Compound	Space group	System	Functional	Remark	Electron effective mass [m_e]
CrInF6	R-3	-	LDA+U	-	1.82
Ba2Pd2TeSeO12	C2	at the lattice parameters of Ca2Pd2TeSeO12	r2SCAN+rVV10	-	1.49
SrY2Cl8	P4/mmm	-	mBEEF	-	1.17
HgCdTe2	R3m	at the lattice parameters of PbCdTe2	r2SCAN	-	0.09
t-ZrO2	-	[001], [110] shear strain component = +0.75%	r2SCAN	-	0.83
Cd3HgS4	Amm2	ε_biax = -0.75% in the (010) plane	LDA	-	0.10
C10H10O4S2	P-1	-	rVV10	doubtful	2.36
Ga4AlP5	I-4m2	-	r2SCAN	doubtful	0.34
Cd3STe2	Imm2	ε_biax = -2% in the (001) plane	LDA	-	0.06
MgCN2	R-3m	-	r2SCAN	-	0.94
RbGaHf2O6	P4/mmm	+4.5% equibiaxial strain in (110), other strain components zero	PBEsol	-	0.44
Ga3AuO6	P-1	at the lattice parameters of Sc3AuO6	r2SCAN	doubtful	0.23